Computed values

Compound, Space group, System, Method, Remark, Result
isolated Sn adatom on Cu(110), -, -, r2SCAN+rVV10, -, d_min(adatom–Cu) at the lowest-energy adsorption site 2.63 angstrom; height above the topmost atom of the clean surface at the most stable adsorption site 1.45 angstrom; Bader charge at the preferred adsorption site 0.23 e; size of the adatom's Hirshfeld spin moment at its lowest-energy binding site 0.00 Bohr magnetons
reaction Ru(Me-amd)2(CO)2* → Ru(Me-amd)2(CO)* + CO* on Al-terminated RuAl(100) precovered with 4.3 C2H5 per nm², -, "1.61 nm² cell, Me-amd: N,N'-dimethylacetamidinate", r2SCAN+rVV10//rev-vdW-DF2, the same calculation in rev-vdW-DF2 missed its lab check on clean surfaces' barriers, "activation energy (E_a) relative to the adsorbed reactant state 1.68 eV; apparent activation barrier, referenced to the gas-phase reactant 0.54 eV"
"HfO2:(Mg,Ta) in the polar Pca2₁ phase, on 6.25% and 12.5% of cation sites respectively", -, "stress-free, one Hf26Ta4Mg2O64 SQS, homogeneous ferroelectric reversal along the tetragonal-mediated path", GGA-PBEsol, not checked against measurements; the tetragonal structure is distorted, "ΔE_sw (switching barrier) 68.0 meV per formula unit; ΔE between final and initial polarization states, E_final − E_initial, with dopants kept on their original sites -7.2 meV per formula unit; switched charge density along c divided by two (P_s) 53.1 μC cm⁻²"
amorphous In-Ga-O with In:Ga = 1:2, -, "In atom (bonded to 6 O at 2.12 to 2.38 Å), defect-free quenched configuration #3", r2SCAN with semicore states, "such values missed their lab check, which had only other elements; a learned potential made the glass; the sign means little, as η is near 1", ¹¹⁵In quadrupolar coupling constant C_Q 150 MHz
the product complex of the gas-phase ligand exchange WO2(C2H5)Cl + Zn(C2H5)2 → WO2(C2H5)2 + Zn(C2H5)Cl, -, singlet, ωB97X-D3(BJ), -, zinc–chlorine distance for the bond that the reaction forms 2.34 angstrom; Mayer bond order of the new Zn–Cl bond made by the reaction 0.56
"F-covered Si(111) at 19.5 F atoms/nm², starting from the clean (2×2) reconstruction with adatoms and rest atoms", -, cell area 1.53 nm², HSE06//r2SCAN+rVV10, "a rebuilt layer, which a real surface needn't reach; r2SCAN+rVV10 missed its lab check on level shifts", "VBM of the upper half of the slab vs. vacuum -7.28 eV; lowest empty level of the top half of the slab, measured from vacuum -5.14 eV"
Ta (tantalum metal), Im-3m, "Cl_i at the pure screw dislocation, b = (1/2)⟨111⟩,, 1/2⟨111⟩ dislocation, line along ⟨111⟩, one defect every 8.5 Å along the dislocation", GGA-PBEsol, the same calculation in r2SCAN missed its lab check, "defect–dislocation binding energy, positive for attraction 0.66 eV"
2H-aluminium nitride, -, "silicon incorporated on the aluminum sublattice neighboring a nitrogen self-interstitial, charge +1, spin 1/2, about Cs symmetry, nucleus: Si with 4 N at 1.70 to 1.76 Å, part of the defect, 1.7 Å from the atom with the most spin", PBEsol on HSE06 geometries, -, spin-up minus spin-down electron count in the atom's Voronoi cell 0.016 electrons
β-Si3N4(0001) with 6.0 NH2 and 6.0 NH per nm², -, "reaction N-H* + Co(iPr-amd)2 → N-Co(iPr-amd)* + HiPr-amd (first ligand exchange; iPr-amd = N,N'-diisopropylacetamidinato), 1.50 nm² cell", ωB97M-V//r2SCAN+rVV10, not checked against measurements, desorption energy of the gaseous product 1.12 eV
o-hafnium dioxide, Pca2_1, "carbon incorporated on the oxygen sublattice neighboring zirconium incorporated on the hafnium sublattice, charge -1, spin 1/2, on the O site with 4 Hf at a mean 2.18 Å, about C1 symmetry, nucleus: O with 3 Hf at 2.02 to 2.16 Å, 2.84 Å from the atom with the most spin", r2SCAN on HSE06 geometries, this charge is never the stable one; the electron may be partly the host's own, ¹⁷O quadrupole coupling constant 1.62 MHz; spin-up minus spin-down electron count in the atom's Voronoi cell 0.017 electrons
gaseous CuCl(PF3), -, name: chloro(trifluorophosphine)copper, G0W0@ωB97X-D3(BJ)//ωB97X-D3(BJ), not checked against measurements, "binding energy of occupied level 7 counted down from the HOMO, degenerate levels counted once 17.3 eV; binding energy of occupied level 8 counted down from the HOMO, degenerate levels counted once 17.8 eV; binding energy of occupied level 9 counted down from the HOMO, degenerate levels counted once 18.9 eV; binding energy of occupied level 10 counted down from the HOMO, degenerate levels counted once 20.2 eV; binding energy of occupied level 11 counted down from the HOMO, degenerate levels counted once 21.0 eV; binding energy of occupied level 12 counted down from the HOMO, degenerate levels counted once 23.3 eV"
ZrSi2 (zirconium disilicide), Cmcm, calcium incorporated on the zirconium sublattice, optB86b-vdW on r2SCAN geometries, not checked against measurements, "Ca impurity formation energy, referenced to bulk Ca and bulk Zr 1.53 eV"
the gas-phase ligand exchange BHCl2 + AlH3 → BH2Cl + AlH2Cl, -, -, ωB97X-D3(BJ), -, "internuclear separation of the reacting B–Cl bond in the first reactant 1.74 angstrom; B-Cl Mayer BO (reacting bond, reactant 1) 1.32; Hirshfeld stockholder charge of the first reactant's boron atom 0.16 e; separation between the Al and H atoms of the second reactant's reacting bond 1.59 angstrom; second-reactant Mayer bond order for the Al–H bond that undergoes reaction 0.95; Al Hirshfeld charge (reactant 2) 0.49 e"
Ce-alloyed polar Pca2₁ Hf0.5Zr0.5O2 with Ce on 12.5% of cation sites, -, "(001) film, -2% biaxial strain, one Hf14Zr14Ce4O64 SQS", r2SCAN+rVV10, -, average Bader charge per Hf atom 2.73 e
aqueous-phase Si–N bond breaking by HF in silicon nitride modeled by the Si(NH2)3-NH2 cluster, -, "associative pathway, 2 additional explicit waters, etchant concentration 1 mol/L", PBE0-D3(BJ)/SMD//B3LYP-D4, this method missed its lab check; ωB97M-V's Si-N barriers are far below those from measured etch rates, Gibbs energy of activation at 25 °C taken as the largest increase from the reactants or any preceding minimum 18.8 kJ mol⁻¹; decadic logarithm of the Eyring–Polanyi rate per bond in s⁻¹ at 25 °C with etchant at 1 mol dm⁻³ 9.5
Mo3Si (trimolybdenum silicide), Pm-3n, "vacancy-mediated indium diffusion, substitutional on the Mo site, paired with V_Mo", PBEsol on r2SCAN geometries, not checked against measurements; an upper bound; activation energies built on it missed their lab check, "migration barrier in all three dimensions 3.50 eV; highest transition-state energy among the impurity hops, referenced to the ground-state impurity–vacancy complex 3.11 eV"
zircon-type ZrSiO4, -, iridium incorporated on the silicon sublattice, HSE06 hybrid DFT, "spin-orbit coupling matters here, and is left out; less sure for a partly filled d or f shell; an unsure finite-size correction; the host's gap may be too narrow", (4-/5-) transition level above the valence band 5.71 eV; (4-/5-) transition level below the conduction band 0.75 eV
anatase titania, I4_1/amd, "chromium incorporated on the titanium sublattice, charge +2, spin 1, about Cs symmetry, nucleus: Ti with 6 O at 1.86 to 2.02 Å, 3.0 Å from the atom with the most spin, mean of 2 alike", DD-PBE0 on HSE06 geometries, "a lower, rearranged state exists; the ground state is unsure", spin-up minus spin-down electron count in the atom's Voronoi cell 0.007 electrons
rock-salt magnesia, -, "nitrogen incorporated on the oxygen sublattice neighboring a vacant oxygen site, charge +2, spin 1/2, about C2 symmetry, nucleus: Mg with 5 O at 2.08 to 2.13 Å and 1 N at 2.22 Å, 2.22 Å from the atom with the most spin, mean of 2 alike", r2SCAN on HSE06 geometries, "the sign means little, as η is near 1", ²⁵Mg quadrupolar coupling constant C_Q 1.46 MHz
Al(C2H5)3 adsorbed on Al/Ni-terminated NiAl(110) precovered with 2.4 acac per nm², -, "1.64 nm² cell, acac: acetylacetonate", r2SCAN+rVV10//rev-vdW-DF2, "a rough estimate, and no saddle; the path's top lies elsewhere", "adlayer penetration energy, referenced to the gas-phase molecule 0.07 eV"
wurtzite gallium(III) nitride, P6_3mc, "lithium incorporated on the gallium sublattice neighboring silicon incorporated on the gallium sublattice, charge 0, Cs symmetry, local vibrational mode: the highest of 11, mainly a stretch of N-Si", r2SCAN meta-GGA, -, harmonic vibrational frequency shift on substituting ³⁰Si for the defect's ²⁸Si -6.4 cm-1; harmonic wavenumber shift Δν for ¹⁵N-for-¹⁴N substitution at one nitrogen atom 1.73 Å from the defect's silicon -20.0 cm-1
hydrogenated a-Si containing 10 atomic percent hydrogen (represented by H12Si108), -, "reaction Si-Si + H2S → Si-SH + H-Si of one molecule with one Si-Si bond, at one 2.39 Å bond picked for a low transition state, with the attacked Si bonded to 4 Si, and the leaving Si to 4 Si at angles of 94°, 120° and 124° to the bond, in the product", r2SCAN+rVV10, a learned potential made the glass, partial charge of the attacked silicon from Bader analysis 0.76 e; Bader charge q(Si) of the leaving atom 0.31 e; Bader charge q of the S from the incoming molecule -0.61 e; Bader charge on the transferred H atom -0.68 e
4H-carborundum, P6_3mc, "fluorine incorporated on the carbon sublattice neighboring magnesium incorporated on the silicon sublattice, 4H polytype, charge 0, spin 1/2, on the hexagonal site of C and the quasi-cubic site of Si, about C1 symmetry, nucleus: Mg with 1 F at 2.06 Å and 3 C at 2.06 to 2.07 Å, part of the defect, 3.26 Å from the atom with the most spin", PBEsol on HSE06 geometries, this charge is never the stable one; the isotropic part lacks core polarization, ²⁵Mg Fermi contact term a_iso -1.73 MHz; ²⁵Mg axial hyperfine parameter b (A∥ = a + 2b) -0.60 MHz
gas-phase dissociative ionization e⁻ + TaCl3(OiPr)2 → TaCl3(OiPr)⁺ + OiPr + 2 e⁻, -, -, r2SCAN-D4//ωB97X-D3(BJ), not checked against measurements, thermochemical reaction threshold ΔE(0 K) 10.40 eV
"F-modified m-ZrO2(001) with 7.5 nm⁻² bridge-bonded F, after 2:1 F-for-O substitution of 0.9 O nm⁻²", -, cell area 1.07 nm², r2SCAN+rVV10, "a rebuilt layer, which a real surface needn't reach", "avg. Bader partial charge, added F on 1 Zr -0.68 e; d_F-Zr (avg.), added F bound to 1 Zr 1.905 angstrom"
β-ZrF4(100) slab, -, "reaction Zr* + F* + H2O(g) → Zr(OH)* + HF(g) at a top Zr atom (originally bonded to 6 F), cell area 1.54 nm²", ωB97M-V//r2SCAN+rVV10, not checked against measurements, energy change on ligand uptake 0.25 eV
gaseous MoEtCl, -, name: chloro(ethyl)molybdenum, G0W0@ωB97X-D3(BJ)//ωB97X-D3(BJ), not checked against measurements, "binding energy of occupied level 13 counted down from the HOMO, degenerate levels counted once 20.6 eV; binding energy of occupied level 14 counted down from the HOMO, degenerate levels counted once 23.3 eV; binding energy of occupied level 15 counted down from the HOMO, degenerate levels counted once 24.9 eV"
amorphous Al2O3 with 7.2 × 10¹⁴ F atoms/cm², -, "etch step *AlF2 + HF(g) → *AlF2-F + H (on 1 O) (HF splitting its H-F bond), Al site, starting bond distances to F/F/O/O = 1.65/1.72/1.79/1.82 Å, 1.11 nm² cell", HSE06-D3(BJ)//r2SCAN+rVV10, "not checked against measurements; one patch of a glass that a learned potential made; one site of one small amorphous model; the surface is metastable, as it has a lower form", energy change on adsorption of the intact reactant (negative if bound) -0.90 eV; ΔE (separated reactants → product) -0.93 eV
amorphous In-Ga-Zn oxide (In:Ga:Zn = 1:2:1), -, "O atom (bonded to 2 Ga and 1 Zn; 3.45 Å from the defect) at an O vacancy holding two H (charge 0; as two H on metals; the missing O was bonded to 2 Ga and 1 Zn; nearest metals Ga at 1.7 Å, Zn at 2.6 Å, Ga at 2.6 Å, Ga at 3.1 Å and Ga at 3.1 Å)", LAK on r2SCAN geometries, such values missed their lab check; a learned potential made the glass; includes a lasting rearrangement of the glass, electric quadrupole coupling constant C_Q of the O-17 nucleus 5.17 MHz
Ir, Fm-3m, "cleavage through a sheet of Au on Ir sites in the (111) plane, 3.91 Au per nm² or 1 per 4 primitive cells of the plane, neutral cell, cut between atomic planes 2.22 Å apart", r2SCAN+rVV10 on r2SCAN geometries, not checked against measurements, "change in rigid work of separation per Au atom relative to the pure crystal -1.18 eV; ideal cleavage strength (rigid separation, estimated at the opening where the r2SCAN stress peaks) 38.4 GPa; relative change in cohesive strength vs. the pure crystal (estimated at the r2SCAN peak-stress separation) -14.8 %"
aqueous cleavage of the Si-O bond of SiF3-OAs(OH)2 (a cluster model of arsenic-doped oxide) by water (helped by H3PO4), -, "associative pathway, 3 additional explicit waters, etchant concentration 1 mol/L", ωB97M-V/SMD//B3LYP-D4, this method missed its lab check, ΔG of the reactant complex vs. separated reactants (25 °C) 18.3 kJ mol⁻¹
HfC, Fm-3m, Ca on Hf's site, PBEsol on r2SCAN geometries, not checked against measurements, "Ca impurity formation energy, referenced to bulk Ca and bulk Hf 4.53 eV"